Calculated properties

* AgMnRhF₆ (No. 102): DFT (r2SCAN) magnetic moment per atom 0.00 μB/atom
* CdCrSe2 (R3m): DFT (r2SCAN) magnetic moment per atom 1.00 μB/atom
* BeMnSeS (No. 25): DFT (LDA) (remark: not the ground state) magnetic moment per atom 1.21 μB/atom
* NaYCr₂O₆ (No. 31): PBE+U magnetic moment per atom 0.40 μB/atom
* RuIrCo₂ (No. 12), +0.8% uniaxial strain along [010]: DFT (LDA) magnetic moment per atom 0.64 μB/atom
* Sr₂Mn₂O₅ (No. 55), spins ferromagnetic: PBE0 magnetic moment per atom 0.89 μB/atom
* spinel V₃O₄, +2.4% biaxial strain in the (001) plane, other dimensions held: AM05 magnetic moment per atom 0.95 μB/atom
* manganese selenogallate (MnGa₂Se₄) (No. 121), -1.6% biaxial strain in the (001) plane: DFT-PBE magnetic moment per atom 0.00 μB/atom
* Re₂CoSi (No. 216), on the lattice of Mn2CoSi: HSE03 magnetic moment per atom 0.49 μB/atom
* MnMg₄S₅ (No. 156): DFT-PBE magnetic moment per atom 0.50 μB/atom
* NaMnF₄ (No. 14), spins alternating (001) planes: DFT-PBE magnetic moment per atom 0.00 μB/atom
* VHfS2Se2 (P-3m1): WC magnetic moment per atom 0.19 μB/atom